First-principles data

## CaRhBi intermetallic (F-43m, cubic)
r²SCAN results
magnetic moment: 0.00 Bohr magnetons per atom

## Na2Zn3As2Te (P63mc)
r²SCAN results
calculated band gap Eg: 0.97 eV